Formula	Case	Functional	Remark	Result
Si(100)-(2×1):H,NH$_{2}$ with one of each on every dimer and all NH$_{2}$ along the same edge of the row	Ga atom (bonded to 3 C, and to N of the surface) of intact adsorbed GaEt3, adsorbate coverage of 0.85 per nm²	r2SCAN on r2SCAN+rVV10 geometries	-	Bader atomic charge q(Ga) in the electronic ground state 1.27 e; Q$_{Bader}$ of Ga (final state, incl. core-hole charge) 1.52 e; core-hole-induced increase in the adsorbate's Bader electron count (overestimates CT) 0.16
Si dangling bond (backed by three O) with Sb in place of the Si near the interface of SiO2 on Si0.5Ge0.5(001) strained to Si	depth in a-SiO$_{2}$ = 3.2 Å, relative to interface 2	HISS	one site in one model; not checked against measurements	passivation reaction energy (negative if exothermic) exchanging atoms with rhombohedral Sb and Si (Fermi level at mid-gap of Si0.5Ge0.5) 1.62 eV
clean Ru(0001)	N atom (bonded to 3 C and Al) of intact adsorbed AlH3(NMe3), adsorbate coverage of 0.99 per nm²	RPBE ΔSCF on r2SCAN+rVV10 geometries	not checked against measurements; the hole is probably overscreened in this small cell	core-level N 1s binding-energy shift (relative to N bonded to 3 C and Al in gaseous AlH3(NMe3), after adding the adsorbate-free surface's work function) 0.57 eV
22.4 F/nm² adsorbed on the initially bare 4H-SiC (11-20) surface	1.07 nm² surface cell	r2SCAN+rVV10	a rebuilt layer, which a real surface needn't reach	mean net atomic charge (Bader) before modification, surface Si that gains 1 added F neighbours 2.91 e; mean Bader charge of surface Si bonded to 1 added F, after modification 2.99 e; mean Si–C back-bond length before modification, for back bonds that stay intact, surface Si bonded to 1 of the added F 1.887 Å; mean bond distance from surface Si carrying 1 added F to its back-bonded C neighbours, intact bonds, after modification 1.858 Å
a-InGaO (In:Ga = 1:5)	O atom (bonded to 4 Ga at 1.92 to 2.23 Å), quenched sample no. 5, free of defects	LAK on r2SCAN geometries	such values missed their lab check; a learned potential made the glass	¹⁷O quadrupolar coupling constant C_Q -2.38 MHz
hydroxylated monoclinic HfO2(001), with 7.6 bridging OH per nm²	reaction O-H* + (O)2Zr(C5H5)(NMe2)* → (O)3Zr(C5H5)* + HNMe2 (later ligand exchange; following O-H* + ZrCp(NMe2)3 → O-Zr(C5H5)(NMe2)2* + HNMe2 and then O-H* + O-Zr(C5H5)(NMe2)2* → (O)2Zr(C5H5)(NMe2)* + HNMe2; the grafted Zr is bonded to three O of the surface), 1.06 nm² cell	transition-state theory on HSE06-D3(BJ)//r2SCAN+rVV10	r2SCAN+rVV10 missed its lab check on barriers; a higher saddle may lie on the way; the products lie above the transition state	log₁₀[k(100 °C)/s⁻¹] for the barrier-crossing step 2.2; log₁₀[k(200 °C)/s⁻¹] for the barrier-crossing step 4.6; log₁₀[k(300 °C)/s⁻¹] for the barrier-crossing step 6.2; log₁₀[k(400 °C)/s⁻¹] for the barrier-crossing step 7.3
bare AlN(10-10)	reaction Zn(C2H5)2(g) → ZnC2H5* + C2H5* (dissociative adsorption; ZnC2H5 goes to the N atom and C2H5 to the Al atom) at two bonded surface atoms (bare Al and bare N), 1.23 nm² supercell	r2SCAN+rVV10	-	product bond length r(Zn–N) for the newly formed bond 1.86 Å; product bond length r(C–Al) for the newly formed bond 2.00 Å
hydroxylated α-Al$_{2}$O$_{3}$(0001) (15.3 bridging OH/nm²)	surface O atom (bonded to H and 2 Al, and to Al of the adsorbate; 0.1 Å above the adsorbate-free surface's top heavy atom) beside the adsorbed product of the step (O)2AlMe* + H2O → (O)2Al(OH)* + CH4 (earlier: AlMe3 monomer binds at O-H and loses Me as CH4, then the grafted group loses Me as CH4 to another O-H), adsorbate coverage of 0.73 per nm²	PBEsol ΔSCF on r2SCAN+rVV10 geometries	its lab check passed, but had no case like this; the product may have lower forms	BE(O 1s) relative to E$_{vac}$ of the surface prior to adsorption (single-line experimental calibration) 537.25 eV; O 1s relative binding energy (substrate line set to zero) 2.91 eV